pristine W(110), HfCl4 adsorbed on a full inhibitor layer of (3-aminopropyl)triethoxysilane (bound by APTES → SiC7H18NO2* + C2H5O*; 1.3 per nm²), less one molecule per cell,, surface cell area 1.48 nm², p = 10 Pa by transition-state theory on r2SCAN+rVV10 (remark: not checked against measurements; with estimated vibrations) -> log10 of the equilibrium fractional coverage by the intact molecule, ignoring reactions (250 °C) 0.0
amorphous HfO$_2$ with 6.7 OH per 100 Å² of surface, reaction O-H* + Si(nPr)Cl3 → O-Si(nPr)Cl2* + HCl (Si(nPr)Cl3 = trichloro(propyl)silane), slab cell with a surface area of 1.19 nm² by HSE06-D3(BJ)//r2SCAN+rVV10 (remark: not checked against measurements; one patch of a glass that a learned potential made; other bonds change too) -> reaction energy (from the separated reactants to the adsorbed products) -1.37 eV, reaction energy (from the separated reactants to the separated products) -1.05 eV, desorption energy of the gaseous product 0.33 eV
pristine Cu(111), H2 adsorbed on a full inhibitor layer of butyl(dimethylamino)dimethylsilane (bound by SiMe2(nBu)(NMe2) → SiC8H20N* + ½ H2; 1.3 per nm²), surface cell area 1.48 nm², p = 10 Pa by transition-state theory on rev-vdW-DF2//r2SCAN+rVV10 (remark: r2SCAN+rVV10 missed its lab check on layers' densities and losses) -> log10 of the equilibrium fractional coverage by the intact molecule, ignoring reactions (250 °C) -7.5
bare TiN(100), RuO4 adsorbed on a full inhibitor layer of methanethiol (bound by MeSH → CH3S* + ½ H2; 6.2 per nm²), 1.78 nm² cell by r2SCAN+rVV10 -> shortest distance from the molecule's O to the surface's Ti 1.75 Å, height of the precursor's Ru above the undisturbed layer's top heavy atom -0.2 Å, net Bader charge of the adsorbed molecule -1.25 e
pristine Ru(0001), reaction Ru(acac)3 → C15H20O6Ru* + H* (by C-H scission; Ru(acac)3 = tris(acetylacetonato)ruthenium) at a full inhibitor layer of acetic acid (bound by AcOH → C2H3O2* + ½ H2; 7.6 per nm²), slab cell with a surface area of 1.57 nm² by optB88-vdW//r2SCAN+rVV10 (remark: not checked against measurements; a product has no bond to the surface, and might desorb; the inhibitors move aside, over an unknown barrier) -> reaction energy (from the separated reactants to the adsorbed products) 0.63 eV
amorphous Al$_2$O$_3$ with 7.2 OH per 100 Å² of surface, MoCl5 adsorbed on a full inhibitor layer of benzoic acid (bound by PhCOOH + OH* → C7H5O2* + H2O; 4.5 per nm²), surface cell area 1.11 nm², p = 10 Pa by transition-state theory on optB88-vdW//r2SCAN+rVV10 (remark: not checked against measurements; one patch of a glass that a learned potential made; the slab has a lower form; with estimated vibrations) -> log10 of the equilibrium fractional coverage by the intact molecule, ignoring reactions (400 °C) -8.4
(101) surface of α-cristobalite SiO$_2$ with 4.9 Si–H bonds per nm², reaction Si-H* + Hf(NEtMe)4 → Si-Hf(NEtMe)3* + HNEtMe (Hf(NEtMe)4 = tetrakis(ethylmethylamido)hafnium), slab cell with a surface area of 1.63 nm² by ωB97M-V//r2SCAN+rVV10 (remark: r2SCAN+rVV10 missed its lab check on barriers) -> activation barrier (from the adsorbed state) 1.41 eV, transition-state energy (relative to the separated reactants) 0.62 eV
bare Mo(110), reaction C2H5O* → C2H4O + H* at a full inhibitor layer of ethanol (bound by EtOH → C2H5O* + ½ H2; 5.9 per nm²), 1.54 nm² cell by r2SCAN+rVV10 (remark: this method missed its lab check on layers' densities and losses; the initial surface has a lower form) -> activation barrier 0.56 eV, reaction energy (to the adsorbed products) -0.20 eV, reaction energy (to the separated products) 1.56 eV
pristine Ta(110), reaction Ru(EtCp)2 → Ru(EtCp)* + EtCp* (Ru(EtCp)2 = bis(ethylcyclopentadienyl)ruthenium), slab cell with a surface area of 1.23 nm² by optB88-vdW//r2SCAN+rVV10 (remark: r2SCAN+rVV10 missed its lab check on barriers; a higher saddle may lie on the way; the adsorbed molecule has a nearly broken bond) -> activation barrier (from the adsorbed state) 0.61 eV
amorphous InGaZnO$_4$ with 6.9 OH per 100 Å² of surface, reaction O-H* + Ru(tmm)(CO)3 → O-Ru(CO)3(tmm·H)* (Ru(tmm)(CO)3 = tricarbonyl(trimethylenemethane)ruthenium) at a full inhibitor layer of aniline (bound by aniline + OH* → C6H6N* + H2O; 4.3 per nm²), less one molecule per cell,, slab cell with a surface area of 1.16 nm² by optB88-vdW//r2SCAN+rVV10 (remark: not checked against measurements; one patch of a glass that a learned potential made; other bonds change too; the slab has a lower form) -> reaction energy (from the separated reactants to the adsorbed products) 0.16 eV
amorphous WO$_3$ with 4.1 OH per nm² (a model of tungsten's native oxide) on which MoOF$_4$ has reacted with a surface O-H* to give O-MoOF$_3$* and HF, reaction MoOF3* + H2 → MoHOF2* + HF, slab cell with a surface area of 1.46 nm² by optB88-vdW//r2SCAN+rVV10 (remark: not checked against measurements; one patch of a glass that a learned potential made; the precursor's own reaction is doubtful) -> activation barrier (from the adsorbed state) 1.50 eV, transition-state energy (relative to the separated reactants) 1.31 eV, reaction energy (from the separated reactants to the adsorbed products) 1.14 eV, reaction energy (from the separated reactants to the separated products) 1.63 eV, reaction energy (from the separated reactants to the separated products, with the surface annealed) 1.32 eV, desorption energy of the gaseous product 0.49 eV
Si(110), with one H on each top Si atom, reaction Si-H* + MoOCl4 → Si-(MoOCl4·H)*, 1.25 nm² cell by HSE06-D3(BJ)//r2SCAN+rVV10 (remark: not checked against measurements) -> reaction energy (from the separated reactants to the adsorbed products) -0.57 eV
amorphous MoO3 with 4.1 OH per nm² (a model of molybdenum's native oxide), reaction O-H* + Ru(EtCp)2 → O-Ru(EtCp)* + EtCpH (Ru(EtCp)2 = bis(ethylcyclopentadienyl)ruthenium) at a full inhibitor layer of 3-hexyne (bound by hexyne + H* → C6H11*; 2.7 per nm²), less one molecule per cell,, 1.46 nm² cell, gas at 10 Pa by transition-state theory on HSE06-D3(BJ)//r2SCAN+rVV10 (remark: not checked against measurements; an unconfirmed saddle; one patch of a glass that a learned potential made; the separated products may be too high; with estimated vibrations) -> log10 of the net rate per site in s⁻¹, ignoring competing reactions (150 °C) -24.4, log10 of the net rate per site in s⁻¹, ignoring competing reactions (250 °C) -20.0, log10 of the net rate per site in s⁻¹, ignoring competing reactions (350 °C) -16.9
hydroxylated monoclinic ZrO2(-111), with 4.5 bridging OH per nm², reaction O-H* + Ru(cymene)(chd) → O-Ru(chd)(cymene·H)* (Ru(cymene)(chd) = (1,3-cyclohexadiene)(p-cymene)ruthenium), 1.33 nm² cell, gas at 10 Pa by transition-state theory on optB88-vdW//r2SCAN+rVV10 (remark: r2SCAN+rVV10 missed its lab check on sticking probabilities; a lower path may exist; with estimated vibrations) -> log10 of the rate constant of the reaction from the adsorbed state in s⁻¹ (250 °C) -0.9
β-Si$_3$N$_4$(0001) with 6.0 Si-H/nm² and 6.0 NH/nm², MoCl5 adsorbed, surface cell area 1.50 nm², p = 10 Pa by transition-state theory on rev-vdW-DF2//r2SCAN+rVV10 (remark: not checked against measurements; includes a rearrangement of the surface; the adsorbed molecule has a nearly broken bond) -> log10 of the equilibrium fractional coverage by the intact molecule, ignoring reactions (250 °C) -11.3
distorted cubic TaN(100), bare, H2 adsorbed on a full inhibitor layer of acetic acid (bound by AcOH → C2H3O2* + ½ H2; 5.2 per nm²), surface cell area 1.54 nm², p = 10 Pa by transition-state theory on optB88-vdW//r2SCAN+rVV10 (remark: r2SCAN+rVV10 missed its lab check on layers' densities and losses; the ideal slab's distortion is peculiar to this cell) -> log10 of the equilibrium fractional coverage by the intact molecule, ignoring reactions (250 °C) -8.7